Simulation summary

r2SCAN+SOC gives a neutral platinum monovacancy in PtRh₂Mg [P4/mmm] (32-atom simulation cell, with respect to the elemental phases) a defect formation energy of 2.60 eV.

WC predicts that a neutral Cd-on-Te antisite (next to 1 Cd and 3 Zn) in Cd3Zn3S4Te2 [Cm] (36-atom cell, from the pure elements) (remark: doubtful: it includes the strain energy of another functional's geometry) has a defect formation energy of 1.99 eV.

DFT-PBEsol gives the neutral hydrogen interstitial in Ga₄AuRh₃La₂ [P4̄m2] (30-atom simulation cell, with respect to the elemental phases) a defect formation energy of -0.15 eV.

PET-OMat-S (machine-learned potential) gives a neutral Hf-on-Zn antisite (next to 8 Hf) in Hf6MnZn5 [Immm] (24-atom cell, from the pure elements) a defect formation energy of 1.44 eV.